Simulation summary

- Si0.5Ge0.5(100)-(2×1), with one F on each dimer atom, etch step F2(g) → F (on a further Ge) + F (on a further Si), with the surface's Ge-Si parted (the first reaction of F2 near the Si-Ge back bond of (*Ge)SiF3; once the site has reacted with 2 F2), near the site: one Ge atom starts bonded to Si at 2.36, Ge at 2.43, Ge at 2.44, Ge at 2.45 Å, 1.22 nm² cell: transition-state theory on r2SCAN+rVV10 (remark: this method missed its lab check on barriers; another bond may react more easily; one random arrangement of the alloy; the saddle may be that of another motion) log10 of the rate per vacant site in s⁻¹ for barrier crossing from the gas phase, 1 Torr and 25 °C 4.3, log10 of the rate per vacant site in s⁻¹ for barrier crossing from the gas phase, 1 Torr and 250 °C 3.9, log10 of the rate per vacant site in s⁻¹ for barrier crossing from the gas phase, 1 Torr and 600 °C 3.8, log10 k (k in s⁻¹) at 25 °C, starting from the adsorbed state 11.2, log10 k (k in s⁻¹) at 250 °C, starting from the adsorbed state 11.5
- α-cristobalite SiO2(101) with a single-silanol surface concentration of 4.9 × 10¹⁴ cm⁻², reaction O-SiH2(NEt2)* + H2O2 → O-SiH2(OOH)* + HNEt2 (co-reactant's ligand exchange; following O-H* + SiH2(NEt2)2 → O-SiH2(NEt2)* + HNEt2; the grafted Si is bonded to one O of the surface), lateral cell size 1.63 nm²: transition-state theory on rev-vdW-DF2//r2SCAN+rVV10 (remark: r2SCAN+rVV10 missed its lab check on barriers; other bonds change too) base-10 logarithm of the forward reaction rate (s⁻¹ per vacant site) for the gaseous reactant at 1 Torr and 100 °C 4.4, base-10 logarithm of the forward reaction rate (s⁻¹ per vacant site) for the gaseous reactant at 1 Torr and 200 °C 3.8, base-10 logarithm of the forward reaction rate (s⁻¹ per vacant site) for the gaseous reactant at 1 Torr and 300 °C 3.4, base-10 logarithm of the forward reaction rate (s⁻¹ per vacant site) for the gaseous reactant at 1 Torr and 400 °C 3.1, log10 k for the surface reaction of the adsorbed reactant (k in s⁻¹, 100 °C) 8.8, log10 k for the surface reaction of the adsorbed reactant (k in s⁻¹, 200 °C) 9.6
- dimerized Ge(100)-(2×1) with one terminal Ge-H bond per dimer atom, etch step (*Ge)2Ge(OH)2 + HF(g) → (*Ge)GeF(OH)2 + *GeH (HF breaking the Ge-Ge back bond; once the site has reacted with 1 H2O), 1.28 nm² slab model: transition-state theory on HSE06-D3(BJ)//r2SCAN+rVV10 with a ωB97M-V cluster correction (remark: r2SCAN+rVV10 missed its lab check on barriers) base-10 logarithm of the reaction rate in s⁻¹ per unoccupied site, starting from the gaseous reactant at 1 Torr and 25 °C -22.8, base-10 logarithm of the reaction rate in s⁻¹ per unoccupied site, starting from the gaseous reactant at 1 Torr and 250 °C -11.8, base-10 logarithm of the reaction rate in s⁻¹ per unoccupied site, starting from the gaseous reactant at 1 Torr and 600 °C -5.9, log₁₀ of the surface reaction rate constant k (s⁻¹) from the adsorbed state at 25 °C -20.4, log₁₀ of the surface reaction rate constant k (s⁻¹) from the adsorbed state at 250 °C -6.0, log₁₀ of the surface reaction rate constant k (s⁻¹) from the adsorbed state at 600 °C 1.8
- hydroxyl-terminated β-Ga2O3(010), 5.8 terminal OH and 5.8 bridging OH per nm², reaction O-In(acac)2* + H2O → O-In(OH)(acac)* + Hacac (co-reactant's ligand exchange; following O-H* + In(acac)3 → O-In(acac)2* + Hacac; the grafted In is bonded to one O and two OH of the surface), lateral cell area of 1.37 nm²: transition-state theory on rev-vdW-DF2//r2SCAN+rVV10 (remark: r2SCAN+rVV10 missed its lab check on barriers; a higher saddle may lie on the way; a lower path may exist; the barrier may be largely the molecule's release from another site; the reference surface relaxed to a lower form) log₁₀ of the rate of crossing the barrier from the gas, per free site, in s⁻¹, at p = 1 Torr and T = 200 °C -4.6, log₁₀ of the rate of crossing the barrier from the gas, per free site, in s⁻¹, at p = 1 Torr and T = 300 °C -3.5, log₁₀ of the rate of crossing the barrier from the gas, per free site, in s⁻¹, at p = 1 Torr and T = 400 °C -2.8, log10 k (s⁻¹) for barrier crossing from the adsorbed state, 100 °C -6.7, log10 k (s⁻¹) for barrier crossing from the adsorbed state, 200 °C -2.6, log10 k (s⁻¹) for barrier crossing from the adsorbed state, 300 °C 0.1
- β-ZrF4 (100) facet, ligand transfer F* + TiCl4 → Cl* + TiFCl3, which hands Cl to a top Zr atom (originally bonded to 6 F; already with 1 Cl in place of as many F), A = 1.54 nm² per surface cell: transition-state theory on HSE06-D3(BJ)//r2SCAN+rVV10 (remark: r2SCAN+rVV10 missed its lab check on barriers; a higher saddle may lie on the way; a lower path may exist; the products lie above the transition state) log10 of the rate per vacant site in s⁻¹ for barrier crossing from the gas phase, 1 Torr and 150 °C -2.9, log10 of the rate per vacant site in s⁻¹ for barrier crossing from the gas phase, 1 Torr and 250 °C -2.3, log10 of the rate per vacant site in s⁻¹ for barrier crossing from the gas phase, 1 Torr and 350 °C -1.8, log10 k (k in s⁻¹) at 150 °C, starting from the adsorbed state 0.9, log10 k (k in s⁻¹) at 250 °C, starting from the adsorbed state 3.1, log10 k (k in s⁻¹) at 350 °C, starting from the adsorbed state 4.7
- amorphous Si3N4 with 4.3 NH2 and 4.3 NH per nm², etch step (*N)3Si(NH2) + HCl(g) → (*N)3SiCl + NH3(g) (HCl replacing NH2), at the Si that starts bonded to N at 1.72, N at 1.75, N at 1.77 and N at 1.77 Å, whose 1.72 Å bond breaks, 1.16 nm² cell: transition-state theory on RPBE//r2SCAN+rVV10 (remark: r2SCAN+rVV10 missed its lab check on barriers; a higher saddle may lie on the way; its edge-sharing tetrahedra may be unusually reactive; one patch of a glass that a learned potential made; one site of one small amorphous model; the saddle covers only a later part of the step; the surface is metastable, as it has a lower form) base-10 logarithm of the reaction rate in s⁻¹ per unoccupied site, starting from the gaseous reactant at 1 Torr and 250 °C -8.7, base-10 logarithm of the reaction rate in s⁻¹ per unoccupied site, starting from the gaseous reactant at 1 Torr and 600 °C -4.1, log₁₀ of the surface reaction rate constant k (s⁻¹) from the adsorbed state at 25 °C -16.1, log₁₀ of the surface reaction rate constant k (s⁻¹) from the adsorbed state at 250 °C -3.4, log₁₀ of the surface reaction rate constant k (s⁻¹) from the adsorbed state at 600 °C 3.4
- bare α-Al2O3(1-102), etch step CH3F(g) → CH3 (on 1 O) + F (on 1 Al) (CH3F breaking its C-F bond), 1.22 nm² cell: transition-state theory on HSE06-D3(BJ)//r2SCAN+rVV10 (remark: not checked against measurements) base-10 logarithm of the reaction rate in s⁻¹ per unoccupied site, starting from the gaseous reactant at 1 Torr and 250 °C -8.9, base-10 logarithm of the reaction rate in s⁻¹ per unoccupied site, starting from the gaseous reactant at 1 Torr and 600 °C -4.5, log₁₀ of the surface reaction rate constant k (s⁻¹) from the adsorbed state at 25 °C -18.6, log₁₀ of the surface reaction rate constant k (s⁻¹) from the adsorbed state at 250 °C -5.3, log₁₀ of the surface reaction rate constant k (s⁻¹) from the adsorbed state at 600 °C 1.8
- adsorbate-free InP(110), reaction N2H4 → NHNH2* + H* (dissociative adsorption), lateral cell area of 1.47 nm²: transition-state theory on ωB97M-V//r2SCAN+rVV10 (remark: r2SCAN+rVV10 missed its lab check on barriers) log₁₀ of the rate of crossing the barrier from the gas, per free site, in s⁻¹, at p = 1 Torr and T = 400 °C -1.6, log10 k (s⁻¹) for barrier crossing from the adsorbed state, 100 °C -9.7, log10 k (s⁻¹) for barrier crossing from the adsorbed state, 200 °C -5.2, log10 k (s⁻¹) for barrier crossing from the adsorbed state, 300 °C -2.2, log10 k (s⁻¹) for barrier crossing from the adsorbed state, 400 °C -0.2
- otherwise clean InN(10-10), reaction NH3(g) + C2H5* → NH2* + C2H6(g) (exchange with a surface group; the molecule's H atom bonds to the surface group's C atom, and the rest of the molecule stays on the surface) at a surface In atom, a neighbouring N bears H, 1.61 nm² cell: transition-state theory on RPBE//r2SCAN+rVV10 (remark: not checked against measurements; the barrier may be largely the molecule's release from another site) log₁₀ of the rate of crossing the barrier from the gas, per free site, in s⁻¹, at p = 1 Torr and T = 400 °C -2.2, log₁₀ of the rate of crossing the barrier from the gas, per free site, in s⁻¹, at p = 1 Torr and T = 550 °C -1.4, log₁₀ of the rate of crossing the barrier from the gas, per free site, in s⁻¹, at p = 1 Torr and T = 700 °C -0.8, log10 k (s⁻¹) for barrier crossing from the adsorbed state, 400 °C 2.4, log10 k (s⁻¹) for barrier crossing from the adsorbed state, 550 °C 4.3, log10 k (s⁻¹) for barrier crossing from the adsorbed state, 700 °C 5.7
- (10-10) LaCl3, ligand transfer Cl* + Al(CH3)3 → CH3* + AlCl(CH3)2, which hands CH3 to a top La atom (originally bonded to 8 Cl), A = 1.96 nm² per surface cell: transition-state theory on r2SCAN+rVV10 (remark: this method missed its lab check on barriers; a lower path may exist; the products lie above the transition state) log10 of the rate per vacant site in s⁻¹ for barrier crossing from the gas phase, 1 Torr and 150 °C -7.2, log10 of the rate per vacant site in s⁻¹ for barrier crossing from the gas phase, 1 Torr and 250 °C -6.0, log10 of the rate per vacant site in s⁻¹ for barrier crossing from the gas phase, 1 Torr and 350 °C -5.2, log10 k (k in s⁻¹) at 150 °C, starting from the adsorbed state -5.0, log10 k (k in s⁻¹) at 250 °C, starting from the adsorbed state -1.7, log10 k (k in s⁻¹) at 350 °C, starting from the adsorbed state 0.5
- otherwise H-passivated 4H-SiC(11-20), reaction H(g) + F* → HF(g) (abstraction by a radical) at a surface Si atom, adjacent C-H group, surface supercell of 1.07 nm²: transition-state theory on ωB97M-V//r2SCAN+rVV10 (remark: r2SCAN+rVV10 missed its lab check on barriers; a barrierless path may exist; a lower path may exist) log₁₀ of the rate of crossing the barrier from the gas, per free site, in s⁻¹, at p = 1 Torr and T = 1100 °C -0.7, log₁₀ of the rate of crossing the barrier from the gas, per free site, in s⁻¹, at p = 1 Torr and T = 1350 °C 0.3, log₁₀ of the rate of crossing the barrier from the gas, per free site, in s⁻¹, at p = 1 Torr and T = 1600 °C 1.1
- dimerized silicon (100)-(2×1) with one Si–H bond per dimer atom, reaction Si-H* + InCl3 → Si-InCl2* + HCl (ligand exchange on a hydrogen-ended surface), lateral cell size 1.18 nm²: transition-state theory on HSE06-D3(BJ)//r2SCAN+rVV10 (remark: not checked against measurements; a higher saddle may lie on the way; other bonds change too) base-10 logarithm of the forward reaction rate (s⁻¹ per vacant site) for the gaseous reactant at 1 Torr and 100 °C -0.7, base-10 logarithm of the forward reaction rate (s⁻¹ per vacant site) for the gaseous reactant at 1 Torr and 200 °C -0.2, base-10 logarithm of the forward reaction rate (s⁻¹ per vacant site) for the gaseous reactant at 1 Torr and 300 °C 0.1, base-10 logarithm of the forward reaction rate (s⁻¹ per vacant site) for the gaseous reactant at 1 Torr and 400 °C 0.4, log10 k for the surface reaction of the adsorbed reactant (k in s⁻¹, 100 °C) -0.7, log10 k for the surface reaction of the adsorbed reactant (k in s⁻¹, 200 °C) 2.2
- uncovered (110) surface of TiO2 in the rutile structure, ligand transfer O* + SiF4 → O-SiF3* + F*, which hands F to a top Ti atom (originally bonded to 5 O), A = 1.15 nm² per surface cell: transition-state theory on rev-vdW-DF2//r2SCAN+rVV10 (remark: not checked against measurements; sensitive to the slab's thickness) log10 of the rate per vacant site in s⁻¹ for barrier crossing from the gas phase, 1 Torr and 150 °C 1.6, log10 of the rate per vacant site in s⁻¹ for barrier crossing from the gas phase, 1 Torr and 250 °C 1.6, log10 of the rate per vacant site in s⁻¹ for barrier crossing from the gas phase, 1 Torr and 350 °C 1.6, log10 k (k in s⁻¹) at 150 °C, starting from the adsorbed state 7.4, log10 k (k in s⁻¹) at 250 °C, starting from the adsorbed state 8.3, log10 k (k in s⁻¹) at 350 °C, starting from the adsorbed state 8.9
- otherwise clean GaN(10-10), with one Al atom in the nearest like top site that isn't bonded to the site, reaction NH3(g) + CH3* → NH2* + CH4(g) (exchange with a surface group; the molecule's H atom bonds to the surface group's C atom, and the rest of the molecule stays on the surface) at a surface Ga atom, a neighbouring N bears H, 1.32 nm² cell: transition-state theory on rev-vdW-DF2//r2SCAN+rVV10 (remark: not checked against measurements) log₁₀ of the rate of crossing the barrier from the gas, per free site, in s⁻¹, at p = 1 Torr and T = 700 °C 4.0, log₁₀ of the rate of crossing the barrier from the gas, per free site, in s⁻¹, at p = 1 Torr and T = 900 °C 3.7, log₁₀ of the rate of crossing the barrier from the gas, per free site, in s⁻¹, at p = 1 Torr and T = 1100 °C 3.5, log10 k (s⁻¹) for barrier crossing from the adsorbed state, 700 °C 6.2, log10 k (s⁻¹) for barrier crossing from the adsorbed state, 900 °C 7.4, log10 k (s⁻¹) for barrier crossing from the adsorbed state, 1100 °C 8.3
- clean AlN(0001)-2×2 with Al adatoms, reaction AsH3(g) → AsH2* + H* (dissociative adsorption; AsH2 goes to the Al rest atom and H to the Al adatom) at an adatom and the nearest rest atom (bare Al and bare Al), 1.00 nm² cell: transition-state theory on RPBE//r2SCAN+rVV10 (remark: r2SCAN+rVV10 missed its lab check on barriers; one fragment hasn't reached its own site) base-10 logarithm of the forward reaction rate (s⁻¹ per vacant site) for the gaseous reactant at 1 Torr and 1100 °C 2.1, base-10 logarithm of the forward reaction rate (s⁻¹ per vacant site) for the gaseous reactant at 1 Torr and 1350 °C 2.2, base-10 logarithm of the forward reaction rate (s⁻¹ per vacant site) for the gaseous reactant at 1 Torr and 1600 °C 2.4, log10 k for the surface reaction of the adsorbed reactant (k in s⁻¹, 1100 °C) 11.5
- α-AlF3(01-12) decorated with a single added AlF3 unit, ligand transfer F* + Zn(CH3)2 → CH3* + ZnF(CH3), which hands CH3 to the added Al atom (originally bonded to 5 F), A = 1.92 nm² per surface cell: transition-state theory on HSE06-D3(BJ)//r2SCAN+rVV10 (remark: r2SCAN+rVV10 missed its lab check on barriers; the products lie above the transition state) log10 of the rate per vacant site in s⁻¹ for barrier crossing from the gas phase, 1 Torr and 150 °C -4.4, log10 of the rate per vacant site in s⁻¹ for barrier crossing from the gas phase, 1 Torr and 250 °C -3.2, log10 of the rate per vacant site in s⁻¹ for barrier crossing from the gas phase, 1 Torr and 350 °C -2.4, log10 k (k in s⁻¹) at 150 °C, starting from the adsorbed state -2.3, log10 k (k in s⁻¹) at 250 °C, starting from the adsorbed state 0.8, log10 k (k in s⁻¹) at 350 °C, starting from the adsorbed state 2.9
- otherwise H-covered Ge(001)-2×1, reaction Si2H6(g) → SiH3* + SiH3* (dissociative adsorption; SiH3 goes to the Ge atom and SiH3 to the Ga atom) at the two atoms of one dimer (bare Ge and bare Ga), 2.56 nm² cell: transition-state theory on r2SCAN+rVV10 (remark: this method missed its lab check on barriers) log₁₀ of the rate of crossing the barrier from the gas, per free site, in s⁻¹, at p = 1 Torr and T = 300 °C 0.4, log₁₀ of the rate of crossing the barrier from the gas, per free site, in s⁻¹, at p = 1 Torr and T = 400 °C 0.7, log₁₀ of the rate of crossing the barrier from the gas, per free site, in s⁻¹, at p = 1 Torr and T = 500 °C 0.9, log10 k (s⁻¹) for barrier crossing from the adsorbed state, 300 °C 7.4, log10 k (s⁻¹) for barrier crossing from the adsorbed state, 400 °C 8.2, log10 k (s⁻¹) for barrier crossing from the adsorbed state, 500 °C 8.7
- Au(111) clean surface, reaction H2 → H* + H* (dissociative adsorption), lateral cell area of 1.16 nm²: transition-state theory on RPBE//r2SCAN+rVV10 (remark: r2SCAN+rVV10 missed its lab check on barriers) log₁₀ of the rate of crossing the barrier from the gas, per free site, in s⁻¹, at p = 1 Torr and T = 100 °C -11.3, log₁₀ of the rate of crossing the barrier from the gas, per free site, in s⁻¹, at p = 1 Torr and T = 200 °C -8.0, log₁₀ of the rate of crossing the barrier from the gas, per free site, in s⁻¹, at p = 1 Torr and T = 300 °C -5.8, log₁₀ of the rate of crossing the barrier from the gas, per free site, in s⁻¹, at p = 1 Torr and T = 400 °C -4.3
- fluorinated monoclinic HfO2(-111), with 18.3 F per nm², ligand transfer F* + B(OCH3)3 → OCH3* + BF(OCH3)2, which hands OCH3 to a top Hf atom (originally bonded to 5 F and 3 O), 1.31 nm² cell: transition-state theory on ωB97M-V//r2SCAN+rVV10 (remark: r2SCAN+rVV10 missed its lab check on barriers; a higher saddle may lie on the way; the barrier may be largely the molecule's release from another site; the starting site has a lower form; the surface is metastable, as it has a lower form) log10 of the rate per vacant site in s⁻¹ for barrier crossing from the gas phase, 1 Torr and 150 °C -1.1, log10 of the rate per vacant site in s⁻¹ for barrier crossing from the gas phase, 1 Torr and 250 °C -1.0, log10 of the rate per vacant site in s⁻¹ for barrier crossing from the gas phase, 1 Torr and 350 °C -0.9, log10 k (k in s⁻¹) at 150 °C, starting from the adsorbed state 2.1, log10 k (k in s⁻¹) at 250 °C, starting from the adsorbed state 4.3, log10 k (k in s⁻¹) at 350 °C, starting from the adsorbed state 5.8
- otherwise H-covered Ge(001)-2×1, reaction SiHCl3(g) → SiHCl2* + Cl* (dissociative adsorption; SiHCl2 goes to the Ge atom and Cl to the Sn atom) at neighbouring atoms of two dimers in one row (bare Ge and bare Sn), 2.56 nm² cell: transition-state theory on HSE06-D3(BJ)//r2SCAN+rVV10 (remark: r2SCAN+rVV10 missed its lab check on barriers) log₁₀ of the rate of crossing the barrier from the gas, per free site, in s⁻¹, at p = 1 Torr and T = 300 °C 2.3, log₁₀ of the rate of crossing the barrier from the gas, per free site, in s⁻¹, at p = 1 Torr and T = 400 °C 2.1, log₁₀ of the rate of crossing the barrier from the gas, per free site, in s⁻¹, at p = 1 Torr and T = 500 °C 2.0, log10 k (s⁻¹) for barrier crossing from the adsorbed state, 300 °C 8.0, log10 k (s⁻¹) for barrier crossing from the adsorbed state, 400 °C 8.5, log10 k (s⁻¹) for barrier crossing from the adsorbed state, 500 °C 9.0